DFT results

[r²SCAN on HSE06 geometries] α-quartz germanium dioxide, Hf_Ge–Hf_Ge complex, charge +1, spin 1/2, about C1 symmetry, nucleus: Ge with 4 O at 1.72 to 1.75 Å, 3.68 Å from the atom with the most spin (remark: a lower, rearranged state exists; the sign means little, as η is near 1): quadrupole coupling eQVzz/h of ⁷³Ge = 17.0 MHz